r2SCAN+rVV10, harmonic predicts that As2HgS4 (space group C2) (remark: relaxed again to a volume 9% smaller than its try's) has a minimum optical phonon frequency at q = 0 (r2SCAN, imaginary given as negative) of 55 cm-1, an ω_max(Γ) (r2SCAN, no LO-TO splitting) of 380 cm-1, a lowest r2SCAN phonon frequency at zone-boundary points q = G/2 (negative if imaginary) of 11 cm-1, a r2SCAN most negative phonon frequency (0 if no imaginary modes) of 0 cm-1, a r²SCAN maximum phonon frequency ω_max of 398 cm-1 and a mean vibrational frequency from the r²SCAN functional of 190 cm-1.
r2SCAN, harmonic predicts that ordered Hg0.5Zn0.5F2 (space group Cmc2_1) has a minimum optical phonon frequency at q = 0 (r2SCAN, imaginary given as negative) of 41 cm-1, an ω_max(Γ) (r2SCAN, no LO-TO splitting) of 486 cm-1, a lowest r2SCAN phonon frequency at zone-boundary points q = G/2 (negative if imaginary) of -104 cm-1, a r2SCAN most negative phonon frequency (0 if no imaginary modes) of -104 cm-1 and a r²SCAN maximum phonon frequency ω_max of 486 cm-1.